1. Ge(100) slab with H surface coverage of 12.5 atoms per square nanometre, built from the bare p(2×2) surface with buckled dimers, 1.28 nm² supercell: r2SCAN+rVV10 (remark: a rebuilt layer, which a real surface needn't reach) q_H from Bader charge analysis, averaged over added H with 1 Ge in the first coordination shell -0.31 e, average H–Ge distance for added H with 1 bonded Ge neighbours 1.532 angstrom
2. initially bare monoclinic ZrO2(-111), after adsorbing 10.5 HF per nm², 1.33 nm² cell: r2SCAN+rVV10 (remark: a rebuilt layer, which a real surface needn't reach) q_F from Bader charge analysis, averaged over added F with 1 Zr in the first coordination shell -0.74 e, average F–Zr distance for added F with 1 bonded Zr neighbours 1.990 angstrom
3. Si0.5Ge0.5(100)-(2×1), with one H on each dimer atom, after adsorbing 4.9 HF per nm², 1.23 nm² cell: r2SCAN+rVV10 (remark: a rebuilt layer, which a real surface needn't reach; one random arrangement of the alloy) q_H from Bader charge analysis, averaged over added H with 1 Si in the first coordination shell -0.66 e, average H–Si distance for added H with 1 bonded Si neighbours 1.487 angstrom
4. HF/α-Al$_2$O$_3$(0001) adsorption system (5.1 molecules nm⁻², initially clean surface), 1.37 nm² supercell: r2SCAN+rVV10 (remark: a rebuilt layer, which a real surface needn't reach) q_H from Bader charge analysis, averaged over added H with 1 O in the first coordination shell 0.62 e, average H–O distance for added H with 1 bonded O neighbours 0.968 angstrom